ordered RuGe0.5Si0.5 in P2_1 / GGA-PBE / ΔH_f: -0.43 eV atom⁻¹
ordered Ge0.75Sn0.25 in Cm / PET-OMAD-S (machine-learned potential) / ΔH_f: 0.04 eV atom⁻¹
SnBiSbTe4 in R3m / SCAN (remark: doubtful: it includes the strain energy of another functional's geometry) / ΔH_f: -0.15 eV atom⁻¹
CaMg2I6 in C2/m, two-dimensional crystal, 1 layer / LDA (remark: doubtful: it includes the strain energy of another functional's geometry) / ΔH_f: -1.58 eV atom⁻¹
α-quartz silicon dioxide / PBEsol+D3(BJ) (remark: doubtful: it includes the strain energy of another functional's geometry) / ΔH_f: -2.78 eV atom⁻¹ [experiment: formation enthalpy = -910.7 kJ/mol (c II, 298.15 K, crystalline form stable below 848 K)]
BiSbSeTe2 in Cm / LAK (remark: doubtful: it includes the strain energy of another functional's geometry) / ΔH_f: -0.10 eV atom⁻¹
ZnGePAs in R3m / WC (remark: doubtful: it includes the strain energy of another functional's geometry) / ΔH_f: 0.01 eV atom⁻¹
PtPdSi2 in Pmc21 / GGA-PBE / ΔH_f: -0.60 eV atom⁻¹
CeTe in Fm-3m / SevenNet-0 (machine-learned potential) / ΔH_f: -1.39 eV atom⁻¹ [experiment: formation enthalpy = -336 kJ/mol (calorimetry)]
Sr2HfTiO6 in I4/m / SevenNet-l3i5 (machine-learned potential) / ΔH_f: -3.26 eV atom⁻¹
SiWO4 in Cmmm / GGA-PBE (remark: doubtful: it includes the strain energy of another functional's geometry) / ΔH_f: -2.16 eV atom⁻¹
Mg4H2O5 in P-3m1, two-dimensional crystal, 1 layer / PBE+D3(BJ) / ΔH_f: -2.34 eV atom⁻¹
ordered Cd0.5Zn0.5Te in P3m1 / GGA-PBE / ΔH_f: -0.44 eV atom⁻¹
SnSi5Ge6 in Cm / PET-OMat-S (machine-learned potential) / ΔH_f: 0.05 eV atom⁻¹
Ti2Pt2GeSi in R3m / PET-OMat-S (machine-learned potential) / ΔH_f: -0.91 eV atom⁻¹
CoPtGe2 in Pmn2_1 / revPBE (remark: doubtful: it includes the strain energy of another functional's geometry) / ΔH_f: -0.32 eV atom⁻¹